DFT results

## cleavage of the Si–Si bond in the Si cluster model Si(OH)3-SiH3 by aqueous OH⁻, 4 extra explicit H2O, [etchant] = 1 M, associative pathway
DLPNO-CCSD(T)/CBS//B3LYP-D4 plus ωB97M-V/SMD solvation results
remark: this method missed its lab check; the change with temperature is unreliable
base-10 logarithm of the per-bond Eyring rate in s⁻¹ at 80 °C and an etchant concentration of 1 mol L⁻¹: 3.9